DFT results

ordered BeSe<sub>0.75</sub>S<sub>0.25</sub> in P-43m, #215, -1% biaxial strain parallel to (111) / LDA (remark: doubtful; without LO-TO splitting) / ω<sub>max</sub>(Γ) 680 1/cm
Mo<sub>3</sub>TaCN in Cm, #8, +2.25% biaxial strain parallel to (001) / LDA / DOS near E<sub>F</sub> (about ±0.2 eV) 0.630 states/eV per atom